Simulation summary

PaNiKTe3 in P2_1/m, No. 11
functional: r²SCAN+rVV10
quadrupole coupling size (Ni): 17.5 MHz
highest NQR line (Ni): 9.31 MHz

Ag5AsO4F2 in Amm2, No. 38
functional: r2SCAN
mean Bader basin volume (Ag): 18.1 Å³
mean Bader basin volume (As): 7.8 Å³
mean Bader basin volume (O): 12.7 Å³
mean Bader basin volume (F): 12.3 Å³